Formula; Space group; System; Method; Remark; Result
the reaction RhO* → Rh* + O* on Rh(100); -; -; harmonic transition-state theory on optB88-vdW//rev-vdW-DF2; the same calculation in rev-vdW-DF2 missed its lab check on barriers; "log10 of the forward rate constant in s⁻¹ (200 °C) 10.6; log10 of the forward rate constant in s⁻¹ (300 °C) 11.0; log10 of the forward rate constant in s⁻¹ (400 °C) 11.3; log10 of the backward rate constant in s⁻¹ (300 °C, per site at unit coverages) 9.1"
HfAl2O5 in the amorphous state; -; reaction Hf-O + H2 → Hf-H + H-O of one molecule with one Hf-O bond, at one 2.11 Å bond picked as typical, with the attacked Hf bonded to 7 O, and the leaving O to 2 Al and 1 Hf at angles of 100° and 101° to the bond; r²SCAN on r²SCAN+rVV10 geometries; "the same calculation in r2SCAN+rVV10 missed its lab check on reaction energies; a learned potential made the glass; other bonds change too; the search is unsure in glasses with a metal; the attacked bond doesn't fully break"; reaction energy (from the free gas and the empty glass, negative if favourable) 2.36 eV
ScPtGa; Pnma, orthorhombic; averaged over orientations, single crystal with fully diffuse surfaces; RPBE + a Boltzmann size-effect model; "not checked against measurements; its bulk resistivity comes from a calculation that missed its lab check"; "thin-film resistivity at 295 K (5 nm thick) 49.8 μΩ cm; thin-film resistivity at 295 K (10 nm thick) 41.3 μΩ cm; thin-film resistivity at 295 K (20 nm thick) 37.0 μΩ cm; thin-film resistivity at 295 K (50 nm thick) 34.6 μΩ cm"
amorphous 1:3:6 indium-gallium-zinc oxide; -; "Ga atom (bonded to 4 O and 1 H; to 4 O without the defect; 1.74 Å from the defect) at interstitial H (charge -1; as H on metal; nearest metals Zn at 1.7 Å, Ga at 1.7 Å, Zn at 2.5 Å, Zn at 2.9 Å and Zn at 3.1 Å)"; DFT (r2SCAN); "not checked against measurements; a learned potential made the glass; usually not the lowest form at this charge; without the cell's charged background, about 0.2 eV higher per unit of positive charge; with the core hole its sign may differ"; "initial-state Ga 1s binding-energy shift (relative to its element's mean in the defect-free film) -0.56 eV; initial-state Ga 1s binding-energy shift (relative to the same atom without the defect) -0.17 eV"
α-Al2O3; R-3c; interstitial Ag, net spin 2 μB at charge +3 and 1 μB at charge +2; DFT (r2SCAN); the same atoms are lower as another defect; "mass-weighted displacement ΔQ between the charge states (+3/+2) 1.28 amu^½ Å; largest displacement of an atom between the charge states (+3/+2) 0.13 Å"
3C-SiC; F-43m; B on C's site next to B on C's site, 3C polytype, charge -1, spin 1/2, about C2v symmetry, nucleus: Si with 3 C at 1.89 to 1.90 Å and 1 B at 1.92 Å, 1.92 Å from the atom with the most spin, mean of 4 alike; PBEsol on HSE06 geometries; the isotropic part lacks core polarization; "isotropic ²⁹Si hyperfine coupling a 10.6 MHz; axial ²⁹Si hyperfine coupling b (A∥ = a + 2b) 0.22 MHz"
amorphous 3:2:1 indium-gallium-zinc oxide; -; "O atom (bonded to 1 In, 1 Ga and 2 Zn; 3.59 Å from the defect) at an O vacancy (charge 0; the missing O was bonded to 1 In, 2 Ga and 1 Zn; nearest metals Ga at 1.8 Å, In at 1.8 Å, Zn at 2.5 Å, Ga at 2.5 Å and Ga at 3.5 Å)"; HSE06 on r²SCAN geometries; "such values missed their lab check; a learned potential made the glass; the sign means little, as η is near 1"; quadrupole coupling C_Q of ¹⁷O 2.02 MHz
Br-adsorbed Mo(211) (θ = 2.1 Br/nm², initially adsorbate-free surface); -; reaction 1/2 Br2(g) → Br(surface), 0.97 nm² cell; rev-vdW-DF2//r²SCAN+rVV10; "r2SCAN+rVV10 missed its lab check; its electronic state is in doubt; r2SCAN+rVV10's magnetism here may be an artefact"; "mean reaction energy (from zero up to this coverage) -3.05 eV; mean reaction energy (from 1.0 per nm² up to this coverage) -3.10 eV"
niobium metal (Nb); Im-3m, cubic; K diffusing by the vacancy mechanism, on Nb's site, paired with a vacancy of Nb; DFT (r2SCAN); not checked against measurements; "migration barrier (in all three dimensions) 1.49 eV; top of the highest hop in which the guest moves (above the lowest guest-vacancy pair) 1.49 eV; solute-vacancy binding energy (positive if they attract) 1.62 eV"
reaction H2O* + F* → HF* + OH* on Al/Cu-terminated η2-CuAl(001) (axes b < c < a); -; -; optB88-vdW//rev-vdW-DF2; not checked against measurements; reaction energy (each species adsorbed separately) 0.83 eV
MoF6 adsorbed on bare wurtzite ZnO(10-10); -; coverage 0.75 per nm², reacted: split into MoOF5 (with O from the surface, on Zn) and F (on Zn), 1 Mo-F bond opened; HSE06-D3//r²SCAN+rVV10; "not checked against measurements; other products may be lower"; reactive adsorption energy from the gas (negative if exothermic) -3.17 eV
bare Ru(0001); -; "C atom (bonded to 3 H and N; one of 4 alike) of intact adsorbed W(NtBu)2(NMe2)2, coverage 0.63 per nm²"; r²SCAN+rVV10; "partly dissociated, with a bond stretched by over 18%; at best metastable, as a reacted form is lower"; "bond length C-H 1.10 Å; bond length C-N 1.45 Å; height above the adsorbate-free surface's top heavy atom 3.3 Å"
EtOH adsorbed on bare monoclinic ZrO2(001); -; coverage 0.93 per nm², reacted: split into C2H5O (on Zr) and H (on O), 1 O-H bond opened; ωB97M-V//r²SCAN+rVV10; "the surface is metastable, as it has a lower form; other products may be lower"; reactive adsorption energy from the gas (negative if exothermic) -2.82 eV
ligand-exchange pathway from Al(C2H5)3 + SiCl(CH3)3 to Al(C2H5)2Cl + Si(CH2CH3)(CH3)3 in the gas phase; -; -; CCSD(T)//ωB97X-D3(BJ); not checked against measurements; reaction enthalpy at 298 K -70.3 kJ/mol
bond scission SiHCl3* → SiHCl2* + Cl* on Ru/Si-terminated CsCl-structure RuSi(110) bearing 16.5 Ru per nm²; -; 0.97 nm² cell; rev-vdW-DF2; "this method missed its lab check on clean surfaces' barriers; the program warned about an electronic state; the saddle is mainly another motion than the bond's breaking; further bonds break past the saddle"; energy of the transition state relative to the gas-phase reactant -0.61 eV
reaction SiH3N(CH3)2* → N(CH3)2* + SiH3* on Si-terminated PtSi(011) (axes b < a < c) precovered with 3.8 CH3 per nm²; -; 1.58 nm² cell; optB88-vdW//rev-vdW-DF2; the same calculation in rev-vdW-DF2 missed its lab check on clean surfaces' barriers; "activation barrier from the adsorbed reactant 0.41 eV; energy of the transition state less that on the clean surface, both relative to the gas 0.22 eV"
cristobalite-like germanium(IV) selenide; I-42d, tetragonal; Sc-for-Ge substitution (Sc_{Ge}), with the pure elements as reservoirs; r²SCAN+rVV10 with HSE06 band edges; not checked against measurements; "formation energy with Fermi level in mid gap -2.75 eV; most stable charge with Fermi level in mid gap -1 e"
monoclinic gallia; -; Be-for-Ga substitution (Be_{Ga}), tetrahedral Ga site, charge +1, no free-carrier scattering, 1e20 defects/cm³, 300 K, relaxation-time approximation; r²SCAN + T-matrix and Boltzmann transport; "this method missed its lab check on dopants that give free carriers; the defect's scattering is probably a little low"; "phonon frequency (below which 50% of the heat is carried) 2.0 THz; phonon mean free path (below which 50% of the heat is carried) 72 nm"
rhombohedral lanthanum aluminum oxide; R-3c, rhombohedral; N-Mg pair (N_{O}–Mg_{Al}), charge +2, C1 symmetry, local vibrational mode: the 2nd highest of 2 found about its light atoms; PBEsol at r²SCAN's lattice; its lab check passed, but had no case like this; harmonic wavenumber 863 cm-1
HfSe2-supported SnSSe layer (S-Sn-Se upward) in AbC CaB registry; -; sites lettered from the bottom, anions in capitals, strained to a common lattice; rev-vdW-DF2; not checked against measurements; electrostatic potential step (vacuum above minus below) 338.2 mV
amorphous 2:3:1 indium-gallium-zinc oxide; -; "In atom (bonded to 6 O; 3.27 Å from the defect) at an O vacancy with one H 2.6 Å away (charge -1; as H on metal; the missing O was bonded to 3 In; the metals nearest to the vacant site are In at 1.5 Å, In at 2.0 Å, In at 2.3 Å, Ga at 3.1 Å and Zn at 3.2 Å)"; DFT (r2SCAN); "such values missed their lab check, which had only other elements; a learned potential made the glass; metals trap two of the electrons, and in HSE06 such forms are almost never as stable as charge +1; the sign means little, as η is near 1"; "quadrupole coupling C_Q of ¹¹⁵In 149 MHz; field-gradient asymmetry η 0.95"
bixbyite indium sesquioxide; Ia-3, cubic; Rh-for-In substitution (Rh_{In}), charge +2, spin 1, on the In site with 6 O at a mean 2.18 Å, about Ci symmetry, nucleus: O with 1 Rh at 2.02 Å and 3 In at 2.22 to 2.28 Å, 2.02 Å from the atom with the most spin, mean of 2 alike; DD-PBE0 on HSE06 geometries; -; "isotropic ¹⁷O hyperfine coupling a -0.24 MHz; axial ¹⁷O hyperfine coupling b (A∥ = a + 2b) -2.28 MHz; quadrupole coupling eQVzz/h of ¹⁷O -5.47 MHz; net spin on the atom (in its Voronoi cell) 0.006 electrons"
gaseous HfBr4; -; name: hafnium tetrabromide; binary-encounter-Bethe (BEB) theory on G0W0 levels//ωB97X-D3(BJ); not checked against measurements; "electron-impact ionization rate coefficient (Maxwellian electrons, kT = 2 eV) 5.5e-16 m³/s; electron-impact ionization rate coefficient (Maxwellian electrons, kT = 3 eV) 5e-15 m³/s; electron-impact ionization rate coefficient (Maxwellian electrons, kT = 5 eV) 3.3e-14 m³/s; electron-impact ionization rate coefficient (Maxwellian electrons, kT = 10 eV) 1.6e-13 m³/s"
gaseous SnCl3(OEt); -; name: trichloro(ethoxo)tin; CCSD(T)//ωB97X-D3(BJ); "not checked against measurements; the ion is at best metastable"; adiabatic ionization energy 9.96 eV